[transition-state theory on optB88-vdW//r2SCAN+rVV10] pristine W(110), reaction [C2H5O]* + HfI4 → I* + [C2H5O]HfI3 at a full inhibitor layer of ethanol (bound by EtOH → C2H5O* + ½ H2; 6.7 per nm²), less one molecule per cell,, 1.48 nm² cell, gas at 10 Pa (remark: not checked against measurements; from a constrained structure, not a true saddle; the reference layer relaxed to a lower form; the top may be a constrained point on the way into the layer; with estimated vibrations): log10 of the surface reaction rate constant relative to the adsorbed state, k in s⁻¹, T = 250 °C = -8.0
[transition-state theory on optB88-vdW//r2SCAN+rVV10] Ru(0001) slab carrying a complete H adlayer in the fcc hollows, reaction MoF6 → MoF5* + F*, 1.01 nm² cell, gas at 10 Pa (remark: r2SCAN+rVV10 missed its lab check on sticking probabilities; a structure isn't fully relaxed; another reaction may be faster; the saddle may be that of another motion): k_B T² d ln k/dT for the reaction from the adsorbed state at 250 °C = 1.66 eV, log10 of the surface reaction rate constant relative to the adsorbed state, k in s⁻¹, T = 250 °C = -2.7, log10 of the gross forward rate per site in s⁻¹ at 250 °C, not corrected for the reverse reaction = -8.6
[transition-state theory on optB88-vdW//r2SCAN+rVV10] non-crystalline HfO2 with an areal fluorine density of 6.7 atoms nm⁻², reaction F* + Hf(MeCp)2Me(OMe) → Me* + Hf(MeCp)2F(OMe) (Hf(MeCp)2Me(OMe) = methoxo(methyl)bis(methylcyclopentadienyl)hafnium), 1.19 nm² cell, gas at 10 Pa (remark: r2SCAN+rVV10 missed its lab check on sticking probabilities; a lower path may exist; one patch of a glass that a learned potential made; the slab has a lower form; with estimated vibrations): log10 of the surface reaction rate constant relative to the adsorbed state, k in s⁻¹, T = 250 °C = -1.2
[HSE06-D3(BJ)//r2SCAN+rVV10] amorphous Al2O3 with 7.2 OH per nm², reaction MoCl5 → MoCl4* + Cl* at a full inhibitor layer of phenylphosphonic acid (bound by PhPO3H2 + OH* → PC6H6O3* + H2O; 3.6 per nm²), 1.11 nm² cell (remark: not checked against measurements; a higher saddle may lie on the way; an unconfirmed saddle; one patch of a glass that a learned potential made; the slab has a lower form): transition-state energy referenced to the reactants at infinite separation = 1.81 eV, E_TS − E_IS, with the adsorbed state as initial state (IS) = 2.91 eV, ΔE‡ shift of the TS level by the inhibitor (inhibited − uninhibited, best site on each) = 3.77 eV
[transition-state theory on rev-vdW-DF2//r2SCAN+rVV10] clean TiN(100), reaction Mo(MeCp)(CO)2(NO) → O* + C8H7MoNO2* (Mo(MeCp)(CO)2(NO) = dicarbonyl(methylcyclopentadienyl)(nitrosyl)molybdenum) at a full inhibitor layer of bis(dimethylamino)dimethylsilane (bound by SiMe2(NMe2)2 → SiC4H12N* + C2H6N*; 1.1 per nm²), 1.78 nm² cell, gas at 10 Pa (remark: not checked against measurements; from a constrained structure, not a true saddle; its electronic state is in doubt; the rate leaves out the wait in a deeper state, so may be far too fast; the top may be a constrained point on the way into the layer; the top may be too high; with estimated vibrations): log10 of the net rate per site in s⁻¹ at 150 °C, ignoring competing reactions = -2.7, log10 of the net rate per site in s⁻¹ at 250 °C, ignoring competing reactions = -2.8
[transition-state theory on rev-vdW-DF2//r2SCAN+rVV10] amorphous Si2N2O with 1.7 NH2, 3.4 OH and 3.4 NH per nm², reaction Ru(PhEt)(Et-chd) → Ru(PhEt)* + Et-chd (Ru(PhEt)(Et-chd) = (1-ethyl-1,4-cyclohexadiene)(ethylbenzene)ruthenium), 1.18 nm² cell, gas at 10 Pa (remark: this method missed its lab check on sticking probabilities; a lower path may exist; an upper limit; from a constrained structure, not a true saddle; its edge-sharing tetrahedra may be unusually reactive; one patch of a glass that a learned potential made; the slab has a lower form; with estimated vibrations): log10 of the net rate per site in s⁻¹ at 150 °C, ignoring competing reactions = -24.6, log10 of the net rate per site in s⁻¹ at 250 °C, ignoring competing reactions = -20.3, log10 of the net rate per site in s⁻¹ at 350 °C, ignoring competing reactions = -17.4, log10 of the net rate per site in s⁻¹ at 450 °C, ignoring competing reactions = -15.3
[r2SCAN+rVV10] amorphous SiO2 surface bearing 4.1 OH groups per nm², reaction O-[C5H10F3Si]* + HfCl4 → O-HfCl3* + [C5H10F3Si]Cl at a full inhibitor layer of (dimethylamino)dimethyl(3,3,3-trifluoropropyl)silane (bound by SiMe2(C2H4CF3)(NMe2) + H* → SiC5H10F3* + C2H7N; 2.1 per nm²), less one molecule per cell,, 1.45 nm² cell (remark: one patch of a glass that a learned potential made; the slab has a lower form): Si–Cl distance of the forming or breaking bond in the activated complex = 2.51 Å, Hf–O distance of the forming or breaking bond in the activated complex = 2.25 Å, Si–O distance of the forming or breaking bond in the activated complex = 2.00 Å, Hf–Cl distance of the forming or breaking bond in the activated complex = 2.45 Å
[r2SCAN+rVV10] pristine Cu(111), reaction HfCl4 → HfCl3* + Cl* at a full inhibitor layer of butylamine (bound by BuNH2 → C4H10N* + ½ H2; 6.1 per nm²), 1.48 nm² cell (remark: not checked against measurements; an inhibitor lifts off the surface, over an unknown barrier; from a constrained structure, not a true saddle; includes a rearrangement of the surface; the inhibitors move aside, over an unknown barrier; the top may be a constrained point on the way into the layer): transition-state energy referenced to the reactants at infinite separation = 0.42 eV, ΔE‡ shift of the TS level by the inhibitor (inhibited − uninhibited, best site on each) = 1.53 eV